First-principles data

When Cr on the Al site in 2H-AlN (charge state +1, 2 unpaired electrons, free-carrier scattering neglected, defect concentration 1 × 10²⁰ cm⁻³) is calculated with PBEsol (partly with r2SCAN force constants) + T-matrix and Boltzmann transport (remark: the same calculation in r2SCAN missed its lab check on dopants that give free carriers; the defect's scattering is probably a little low; leaves out scattering by the defect's spin or reorientation), the average phonon-defect scattering rate at 2 THz due to force-constant changes only is 0.12 ns⁻¹, the average phonon-defect scattering rate at 3 THz due to force-constant changes only is 0.61 ns⁻¹, the average phonon-defect scattering rate at 4 THz due to force-constant changes only is 1.9 ns⁻¹, the average phonon-defect scattering rate at 6 THz due to force-constant changes only is 17 ns⁻¹, the average phonon-defect scattering rate at 8 THz due to force-constant changes only is 30 ns⁻¹ and the average phonon-defect scattering rate at 12 THz due to force-constant changes only is 29 ns⁻¹.
When the gas-phase dissociative ionization e⁻ + SbH2(vinyl) → SbH(vinyl)⁺ + H + 2 e⁻ is calculated with PBE0-D3(BJ)//ωB97X-D3(BJ) (remark: not checked against measurements), the thermochemical threshold at 0 K is 10.43 eV.